Calculated properties

According to MACE-MPA-0 (machine-learned potential), Cd2EuSbAs (space group P3m1) (1:1 superlattice) has a bulk modulus of 45 GPa.